C$_{11}$H$_{24}$Cl$_6$Ga$_2$Te$_2$ (#2) by LDA -> theoretical energy band gap 3.78 eV
V6Cr5Zn (Immm) by GGA-PBEsol -> theoretical energy band gap 0.00 eV
BaCa3Au6Cu2 (R3m) by r²SCAN -> theoretical energy band gap 0.00 eV
Ga$_2$AlB$_2$As$_5$ (#1), Cm ordered phase, 42% dissimilar pairs by rSCAN -> theoretical energy band gap 0.81 eV